MgO (magnesium oxide) in Fm-3m, #225 by r2SCAN meta-GGA => compression modulus 171 GPa; vs measured: bulk modulus 160.3 GPa (isothermal)
ordered In0.5Al0.5P in R3m, #160, uniaxially strained by +1.2% along [11-20] by r2SCAN meta-GGA => V/N 23.2 Å^3/atom
AlLa2O6Ru in P4/mmm, #123 by r2SCAN meta-GGA (remark: doubtful) => total magnetic moment per atom 0.09 μB per atom
ordered LiTa0.5Nb0.5O3 in R3, #146, biaxially strained by +3% in the (0001) plane by DFT (PBE) => strain energy per atom 18.22 meV atom⁻¹, average in-plane stress (σ_xx + σ_yy)/2 (tensile > 0) 8.443 GPa
cubic perovskite NbO3Sr by SevenNet-l3i5 (machine-learned potential) => heat of formation -2.76 eV/atom
BGaN2 in R3m, #160, at 20 GPa by WC => V/N 8.2 Å^3/atom
TaNbCN in C2 by SevenNet-l3i5 (machine-learned potential) => G_VRH 139.2 GPa, isotropic Young's modulus in the Voigt–Reuss–Hill (VRH) scheme 365.0 GPa, maximum zone-centre vibrational frequency of the computational cell 655.1 cm^-1, relative energy E_rel (reference: Imm2 ordering) -1.041 meV atom⁻¹, Poisson's ratio (Hill) 0.311, longitudinal sound velocity v_l (polycrystalline) 6.807 km/s
ordered WS0.5Se1.5 in P3m1, #156, biaxially strained by -0.75% in the (0001) plane by PET-MAD-S 1.6+D3(BJ) (machine-learned potential) => strain energy per atom 1.792 meV atom⁻¹, average in-plane stress (σ_xx + σ_yy)/2 (tensile > 0) -1.928 GPa